Calculated properties

Q: What does r²SCAN give for orthorhombic Zr2W3Si4 (Pnma)?
A: The V/N is 15.6 Å3/atom.

Task: estimate the r²SCAN result for tetragonal La8Sn5S (I-4).
Answer: La 5d projected DOS at the Fermi level (states/eV per La atom) 0.92, La 4f projected DOS at the Fermi level (states/eV per La atom) 0.075, Sn 5s projected DOS at the Fermi level (states/eV per Sn atom) 0.007, Sn 5p projected DOS at the Fermi level (states/eV per Sn atom) 0.13 and S 3p projected DOS at the Fermi level (states/eV per S atom) 0.041

Q: What does r²SCAN give for HfAu5 (Cmmm)?
A: The R at λ = 450 nm is 41 %, the R at λ = 550 nm is 44 %, the R at λ = 633 nm is 54 % and the R at λ = 650 nm is 55 %.

Q: What does r²SCAN give for monoclinic Zr3PdGa3 (C2/m)?
A: The calculated VBM–CBM gap is 0.00 eV.

Task: estimate the r²SCAN+rVV10 result for orthorhombic chromium antimony trisulfide (CrSbS3) (Pnma).
Answer: Sb quadrupolar coupling constant CQ (absolute value) 269 MHz and Sb NQR frequency ν_NQR (highest line) 80.3 MHz

Task: estimate the r²SCAN result for Ti8Ta2Nb (C2/m).
Answer: magnetization M 0.14 μB per atom

Task: estimate the r²SCAN+rVV10 result for VTe2 (P-6m2).
Answer: calculated electronic band gap Eg with SOC included 0.00 eV

Task: estimate the r²SCAN+rVV10 result for hexagonal CsGdS2 (P63/mmc).
Answer: average Bader charge of Cs 0.78 e, average Bader charge of Gd 1.94 e and average Bader charge of S -1.36 e

Q: What does r²SCAN+rVV10 give for rhombohedral RbPrSeS (R3m) (remark: 4f levels left out)?
A: The calculated lowest direct bandgap is 2.75 eV.

Q: What does r²SCAN give for trigonal NpPtPH (P3m1)?
A: The unscreened plasma frequency is 4.11 eV, the root-mean-square Fermi velocity is 5.86 ×10⁵ m/s, the ρ0λ product is 18.6 ×10⁻¹⁶ Ω m², the minimum plasma frequency is 2.91 eV, the maximum Drude plasma frequency is 5.80 eV and the ρλ product along the best axis is 11.0 ×10⁻¹⁶ Ω m².

Q: What does r²SCAN give for Zr3TiSb2P2 (P3m1)?
A: The average Bader charge of Zr is 1.58 e, the average Bader charge of Ti is 1.41 e, the average Bader charge of Sb is -1.21 e and the average Bader charge of P is -1.86 e.

Task: estimate the r²SCAN result for tetragonal Y2Ir3PdGe4 (P-4m2).
Answer: real permittivity ε′ at 633 nm -5.4 and ε″(633 nm) 13

Task: estimate the r²SCAN shifted to the HSE06 gap result for orthorhombic Na2HBO2 (Cmcm).
Answer: refractive index for 589 nm light polarised parallel to the a-axis 1.59, refractive index nb at 589 nm 1.60 and refractive index along the c axis at 589 nm 1.52

Task: estimate the r²SCAN result for rhombohedral SrY2Rh9 (R-3m).
Answer: principal component of the electric field gradient at the strontium site 4.93 ×10²¹ V/m², Sr-site field-gradient asymmetry parameter 0.00, Sr quadrupolar coupling constant CQ (absolute value) 36.3 MHz, Sr NQR frequency ν_NQR (highest line) 6.05 MHz, principal component of the electric field gradient at the yttrium site 2.90 ×10²¹ V/m² and Y-site field-gradient asymmetry parameter 0.00

Q: What does r²SCAN+rVV10 give for tetragonal BaAu2Bi2 (I4/mmm)?
A: The worst-axis ρ0λ is 66.2 ×10⁻¹⁶ Ω m².

Q: What does r²SCAN give for monoclinic Pd4Zn3Al2 (C2/m)?
A: The nearest-neighbour Zn–Zn distance is 2.51 Å, the closest Pd–Al contact distance is 2.55 Å and the closest Pd–Zn contact distance is 2.60 Å.